Simulation summary

Calculations on a (001) slab of FeCu<sub>8</sub> in I4/mmm (d<sub>slab</sub> = 7.1 Å) with HSE06 (remark: not the ground state) yield a N(E) within ~0.2 eV of E<sub>F</sub> of 0.325 states/eV per atom, a spin polarization around the Fermi energy of -18.99 % and a maximum spin magnetic moment on a single atom of 3.567 μB.
Calculations on the (100) surface of ScTaCo2Bi2 in Pmn21 (6.4 Å film) with LDA yield an IP of 4.36 eV.
With PBEsol, we obtain for WFe2Al in P4/mmm an elastic-constant Debye temperature T<sub>D</sub> of 469.4 K.
With LDA, we obtain for a molybdenum-for-zirconium substitution (Mo<sub>Zr</sub>) (11-fold site) in Zr<sub>2</sub>Sn in P6<sub>3</sub>/mmc (1 out of 24) (remark: doubtful: it includes the strain energy of another functional's geometry) a ΔE<sub>sub</sub> of 1.79 eV.
Calculations on S substituting for I in a sheet of CaTlTeI (1 in 9) with r2SCAN+D3(BJ) (remark: doubtful) yield an IP of 6.21 eV.
Calculations on Y<sub>9</sub>Al<sub>3</sub>S<sub>2</sub>O in P-3m1 with LDA (remark: doubtful: it includes the strain energy of another functional's geometry) yield an enthalpy of formation of -1.10 eV/atom.
With PBEsol, we obtain for a hafnium-for-yttrium substitution (Hf<sub>Y</sub>) in Y<sub>2</sub>AgNi<sub>3</sub>Ge<sub>4</sub> in C222 (1 out of 6) a N(E) within ~0.4 eV of E<sub>F</sub> of 0.455 states/eV per atom.
Calculations on a (110) slab of VCu<sub>3</sub>O<sub>6</sub> in Cmc2<sub>1</sub> (d<sub>slab</sub> = 13.2 Å) with r2SCAN (remark: doubtful: two programs disagree under PBEsol) yield a total magnetic moment per atom of 0.20 μ_B/atom.
With PET-OMAD-S (machine-learned potential), we obtain for the (100) surface of PtAu3 in I4/mmm (6.2 Å film) a surface energy per unit area of 1.45 J/m^2.
Calculations on a (010) slab of Na<sub>4</sub>TlI<sub>5</sub> in Immm (d<sub>slab</sub> = 6.6 Å) with HSE06 yield a surface energy per unit area of 0.06 J/m^2.
Calculations on a (010) slab of Cs<sub>2</sub>PdSb<sub>2</sub> in Cmcm (d<sub>slab</sub> = 15.1 Å) with PBEsol yield an IP of 2.45 eV.
Calculations on TaCo<sub>3</sub> in P6<sub>3</sub>/mmc with HISS (remark: doubtful: the cells may be in different spin or electronic states, so their differences needn't come from the stated change) yield a N(E) within ~0.4 eV of E<sub>F</sub> of 0.430 states/eV per atom.
Calculations on a two-dimensional (2D) nanosheet of TaSiTe in P4/nmm (3 monolayers) with optB88-vdW yield a WF of 4.31 eV.
Calculations on a (10-10) slab of Hf<sub>2</sub>TlC in P6<sub>3</sub>/mmc (d<sub>slab</sub> = 8.6 Å) with HSE06 yield a calculated VBM–CBM gap of 0.00 eV.
With LDA, we obtain for a (001) slab of OsAl<sub>2</sub> in I4/mmm (d<sub>slab</sub> = 16.6 Å) (remark: doubtful: it includes the strain energy of another functional's geometry) a surface energy per unit area of 2.19 J/m^2.
With PET-MAD-S 1.6+D3(BJ) (machine-learned potential), we obtain for Sn<sub>4</sub>GeSSe<sub>9</sub> in Cm an atomic volume of 25.1 Å³/atom.